First-principles data

Formula	Case	Functional	Remark	Work function [eV]
Nb$_{2}$W$_{2}$MoS$_{10}$	free-standing 2D crystal	optB88-vdW	-	6.11
CoTe$_{2}$	free-standing 2D crystal, biaxial strain ε$_{∥}$ = -1%	MS2	-	5.35
LuLaTe$_{6}$	free-standing 2D crystal, biaxial strain ε$_{∥}$ = -1.2%	DFT-PBE	-	5.09
W$_{2}$Mo$_{2}$STe$_{7}$	free-standing 2D crystal	DFT (LDA)	doubtful	4.68
MgSiTe3	freestanding sheet	r2SCAN+SOC	doubtful	5.70
Mo4SSeTe6	two-dimensional structure	DFT-PBEsol	doubtful	4.77
TaWS$_{4}$	free-standing 2D crystal	DFT (r2SCAN)	-	5.98
SnTe$_{2}$	free-standing 2D crystal	PBEsol+D3	-	5.01